Bi2SeTe2, nanosheet, 180°-twisted bilayer, Te-on-Bi stacking by DFT (LDA) (remark: doubtful) → VBM depth below vacuum 5.30 eV